{"formula": "Al at the Σ13 (510)[001] symmetric tilt grain boundary in fcc Cu", "case": "one solute atom per 0.98 nm²", "xc": "RPBE", "remark": "only its sign in r2SCAN was checked against measurements", "Rice-Wang change in the work of separation per solute atom (negative if embrittling) (solute at its most stable site on either fracture surface) [eV]": 0.12}
{"formula": "Mo at the [1-100](11-22) STGB in hcp Ru (tilt axis [1-100], boundary plane (11-22))", "case": "one solute per 0.95 nm² of boundary area", "xc": "RPBE", "remark": "only its sign in r2SCAN was checked against measurements", "Rice-Wang change in the work of separation per solute atom (negative if embrittling) (solute left where the cleavage finds it) [eV]": 0.26}
{"formula": "interstitial B at the (211) twin boundary in θ-CuAl2", "case": "one solute atom per 0.74 nm²", "xc": "r2SCAN", "remark": "not checked against measurements", "Rice-Wang change in the work of separation per solute atom (negative if embrittling) (solute at its most stable site on either fracture surface) [eV]": 0.25, "change in the work of separation per area (solute at its most stable site on either fracture surface) [J/m²]": 0.05, "free-surface segregation energy from an interstitial site in bulk CuAl2 (negative if bound) (solute at its most stable site on either fracture surface) [eV]": -0.37}
{"formula": "P segregated to the coincidence interface between Ru(0001) and Si-terminated 3C-SiC(111)", "case": "1 solute per 0.76 nm², 4:3 surface unit cell match, twist angle 30°, SiC strain 1.4% and 1.4%", "xc": "RPBE", "remark": "the same calculation in r2SCAN missed its lab check; an idealized interface, with no sites tried inside the SiC", "Rice-Wang change in the work of separation per solute atom (negative if embrittling) (solute on the Ru fracture surface) [eV]": -1.54}
{"formula": "Sn at the Σ7 [-111] symmetric tilt boundary with a (321) boundary plane in bcc Mo", "case": "one solute per 0.93 nm² of boundary area", "xc": "r2SCAN", "remark": "only its sign was checked against measurements", "Rice-Wang change in the work of separation per solute atom (negative if embrittling) (solute at its most stable site on either fracture surface) [eV]": -1.88, "change in the work of separation per area (solute at its most stable site on either fracture surface) [J/m²]": -0.32}
{"formula": "interstitial F at the metastable form of the coincidence interface of tetragonal MoSi2(110) with O-terminated α-quartz SiO2(0001)", "case": "one solute atom per 1.59 nm², matched at 9:7 surface cells, rotated by 19°, SiO2 strained by 4.4% and 4%", "xc": "PBEsol", "remark": "the same calculation in r2SCAN missed its lab check; an idealized interface, with no sites tried inside the SiO2; the partner has distorted; the clean interface may be only metastable; the conductor would break within itself first; the fracture surfaces are metastable; the bare oxygen-rich face may have a lower form", "Rice-Wang change in the work of separation per solute atom (negative if embrittling) (solute on the MoSi2 fracture surface) [eV]": 0.12}
{"formula": "Au at the coincidence boundary between Cu (111) and Ru (0001)", "case": "solute coverage 1 atom per 0.72 nm², 13:12 coincidence cell, 16.1° rotation, Ru strained -2.7% and -2.7%", "xc": "PBEsol", "remark": "the same calculation in r2SCAN missed its lab check; an idealized interface, with no sites tried inside the Ru; the conductor would break within itself first", "Rice-Wang change in the work of separation per solute atom (negative if embrittling) (solute on the Ru fracture surface) [eV]": 0.22}
{"formula": "Mo at the bcc W Σ5 (210)[001] symmetric tilt GB", "case": "one solute per 0.90 nm² of boundary area", "xc": "PBEsol", "remark": "only its sign in r2SCAN was checked against measurements", "Rice-Wang change in the work of separation per solute atom (negative if embrittling) (solute left where the cleavage finds it) [eV]": -0.25}
{"formula": "Σ5 (210)[001] symmetric tilt CSL boundary in L1₂ Al3Sc with Al substituted by Ti", "case": "one solute per 1.12 nm² of boundary area", "xc": "PBEsol", "remark": "not checked against measurements", "Rice-Wang change in the work of separation per solute atom (negative if embrittling) (solute at its most stable site on either fracture surface) [eV]": 0.22}
{"formula": "P substituting for Cu at the coincidence interface of Al-terminated θ-CuAl2(001) with two sheets of graphene", "case": "a single solute atom per 1.08 nm², 3:20 in-plane cell ratio, misoriented by 15°, graphene strained 3.5%/-0.4%", "xc": "RPBE+D4", "remark": "the same calculation in r2SCAN missed its lab check; an idealized interface, with no sites tried inside the graphene", "Rice-Wang change in the work of separation per solute atom (negative if embrittling) (solute on the CuAl2 fracture surface) [eV]": -0.28}
{"formula": "Mo_Ni at the Σ5 (310)[001] STGB of CsCl-type NiAl", "case": "one solute per 0.78 nm² of boundary area", "xc": "r2SCAN", "remark": "not checked against measurements; the host has moments that may be an artifact", "Rice-Wang change in the work of separation per solute atom (negative if embrittling) (solute at its most stable site on either fracture surface) [eV]": 0.46, "change in the work of separation per area (solute at its most stable site on either fracture surface) [J/m²]": 0.09, "free-surface segregation energy from a substitutional site in bulk NiAl (negative if bound) (solute at its most stable site on either fracture surface) [eV]": -0.80}
{"formula": "W at the Rh(111)/β-Si3N4(0001) coincidence interface", "case": "1 solute per 1.56 nm², 25:3 surface unit cell match, twist angle 30°, Si3N4 strain 2% and 2%", "xc": "RPBE", "remark": "the same calculation in r2SCAN missed its lab check; an idealized interface, with no sites tried inside the Si3N4; includes a transfer of charge that parted faces wouldn't have", "Rice-Wang change in the work of separation per solute atom (negative if embrittling) (solute on the Si3N4 fracture surface) [eV]": 3.70}